Crystal  Space group  Method  Density of states at the Fermi level [per eV per atom]
TiV6Mo5  Cmmm  r2SCAN  0.89
Ba2Ag15Ga2  R-3m  r2SCAN  0.40
Sc2MnSn2  C2/m  r2SCAN  0.43
SrGa3Sn  Imm2  r2SCAN  0.24
ZrPtCu  I4mm  r2SCAN  0.38
Ta6MoIr  I4/mmm  r2SCAN  0.48
SrNiGe2  Cmcm  r2SCAN  0.51
LaYCo2Ge2C  Cm  r2SCAN  0.47
Zr5CoZn4  P4/mmm  r2SCAN  0.48
AgPdO2  Pmmm  r2SCAN  0.38
NiPt2Cu4  P1  r2SCAN  0.59
RhIrGaAl  P4mm  r2SCAN  0.31
ScHfFeNi  P4mm  r2SCAN  0.47
Sc6PdAg5  Cmmm  r2SCAN  0.69
RuI2Br  Ama2  r2SCAN+rVV10  0.45
Y5Cu4In  P4/mmm  r2SCAN  0.64